[r2SCAN meta-GGA] Fr2KYCl6 in Fm-3m: cell volume per atom = 35 Å^3/atom